Simulation summary

r²SCAN gives orthorhombic Nb₂RuIrO₈ (No. 44) (+1.5% (001) biaxial strain) a first-shell Nb bond distance (max.) of 2.080 Å and an out-of-plane strain ε_⊥ for the (001) orientation of -1.550 %.
HSE predicts that GaAl2P3 (P3m1) (-0.8% uniaxial strain along [0001]) has a computed direct band gap of 2.888 eV.
GGA-PBEsol gives tetragonal Fe₆GaTl (No. 123) a net magnetization of 1.75 μB/atom.
GGA-PBEsol gives Co2ZrSi2 (I4/mmm) (-3% uniaxial strain along [100]) an average volume per atom of 13.0 Å^3/atom.
HSE12 gives orthorhombic Na₂BrI (No. 74) (remark: doubtful: it includes the strain energy of another functional's geometry) a total energy with respect to the R3̄m-ordered phase of 5.423 meV/atom.
GGA-PBEsol predicts that orthorhombic BaSrRu₂O₆ (No. 44) (under uniaxial strain of -0.75% in the [001] direction) has a DOS near E_F (about ±0.2 eV) of 0.513 states/eV per atom, a spin polarisation in the vicinity of the Fermi level of -6.63 %, a largest atomic spin magnetic moment of 1.133 Bohr magnetons, an E(ε) − E(0) of 0.503 meV/atom and a stress along the uniaxial loading direction (positive for tension) of -1.639 GPa.
rev-vdW-DF2 gives rhombohedral Al₂NP (No. 160) (+1.6% (101̄0) biaxial strain) an E(ε) − E(0) of 5.594 meV/atom and a direction-averaged in-plane stress σ_ip (positive for tension) of 3.607 GPa.
r²SCAN predicts that Sr2HFBr2 (P-4m2) (on the lattice of Ba2HFBr2) has a m_e* of 0.54 m_0.
PET-MAD-S 1.6 (machine-learned potential) predicts that monoclinic MgHg₃Se₄ (No. 12) has an average volume per atom of 24.8 Å^3/atom.
GGA-PBEsol gives orthorhombic TiAlO₃ (No. 62) (under biaxial strain of +4.5% in the (001) plane, other dimensions fixed) a spectral reflectance at 589 nm of 14.08 %, an optical constant n at 589 nm of 2.080, an absorption index k at 589 nm of 0.443, an optical constant n at 193 nm of 2.350 and an absorption index k at 193 nm of 1.518.
GGA-PBEsol gives rhombohedral BaNi₄O₈ (No. 166) a DOS near E_F (about ±0.4 eV) of 0.662 states/eV per atom, a spin polarisation in the vicinity of the Fermi level of 54.07 % and a largest atomic spin magnetic moment of 0.723 Bohr magnetons.
SevenNet-0 (machine-learned potential) predicts that rhombohedral RhAgF₆ (No. 148) (remark: doubtful: it relaxed to a cell whose proportions differ from the given one's by over 8%) has a formation energy per atom of -1.36 eV/atom.
LDA predicts that K2LiScBr6 (P4/mcc) (remark: doubtful) has a directionally averaged hole effective mass (harmonic mean) of 3.822 m_0.
LDA gives Lu2Os2O7 (Fd-3m) (remark: doubtful: it includes the strain energy of another functional's geometry) a formation energy per atom of -2.40 eV/atom.
r²SCAN gives trigonal Cr₂Se₃ (No. 163) (under biaxial strain of +3% in the (0001) plane, other dimensions fixed) a mean nearest-neighbour distance of 2.567 Å, a shortest Cr–neighbor distance in the first coordination shell of 2.562 Å and a first-shell Cr bond distance (max.) of 2.595 Å.
r2SCAN+rVV10 predicts that monoclinic PbBi₂Te₂Se₂ (No. 10) has a m_e* of 0.25 m_0.
HSE12 gives marcasite-type CoN₂ a largest atomic spin magnetic moment of 0.315 Bohr magnetons.
r²SCAN gives tetragonal Ta₅Nb₃Mn₄In₄ (No. 107) (P = 5 GPa) an average volume per atom of 16.5 Å^3/atom.
GGA-PBEsol predicts that cubic ScPd₃ (No. 221) (unit cell dimensions taken from CmPd3) (remark: doubtful) has a DOS near E_F (about ±0.4 eV) of 0.758 states/eV per atom.
EAM (force field) predicts that Ti3MoAl2 (P-3m1) has a bulk elastic modulus of 104 GPa.
RS-DDH gives monoclinic SrTiV₂O₈ (No. 12) a computed energy band gap of 4.35 eV.
r2SCAN+rVV10 predicts that trigonal SnZnSSe (No. 156) has an average volume per atom of 25.6 Å^3/atom.
r²SCAN predicts that trigonal RuCu₂Al₃ (No. 164) has a DOS near E_F (about ±0.2 eV) of 0.293 states/eV per atom.
r²SCAN gives orthorhombic TiV₂W (No. 71) an average volume per atom of 14.8 Å^3/atom.
r2SCAN+rVV10 predicts that HgSiS (P3m1) has a formation energy per atom of -0.07 eV/atom.
r²SCAN gives Y3GeC (Pm-3m) (on the lattice of Y3SnC) a mean nearest-neighbour distance of 2.646 Å and a mean distance d_avg of the 12 nearest atoms from the Ge site of 3.455 Å.
GGA-PBEsol predicts that CuAg3Zn2Si2S8 (P1) (+1% uniaxial strain along [010]) has a directionally averaged hole effective mass (harmonic mean) of 0.730 m_0, an E(ε) − E(0) of 0.389 meV/atom and a stress along the uniaxial loading direction (positive for tension) of 0.687 GPa.
MVS predicts that coesite (SiO₂) has a computed energy band gap of 6.98 eV. Measurements on SiO2 (phase not stated) find a band gap of 9.0 eV (indirect).
HSE predicts that orthorhombic Ag₂Al (No. 59) has a computed energy band gap of 0.00 eV.
PET-OMAD-S (machine-learned potential) predicts that Zr3Ti3C2N4 (Pmm2) has an average volume per atom of 10.8 Å^3/atom.
PBEsol+D3(BJ) gives monoclinic Li₂HgSiS₃Se (No. 9) (remark: doubtful: it includes the strain energy of another functional's geometry) a formation energy per atom of -0.88 eV/atom.
r²SCAN gives monoclinic Mg₂Ge₃ZnS₆ (No. 10) (P = 9 GPa) a first-shell S bond distance (max.) of 2.571 Å and a relative volume variation of -9.341 %.